At the HSE06@PBE level, SrCaC2O6 [R-3] shows a calculated electronic band gap of 7.05 eV.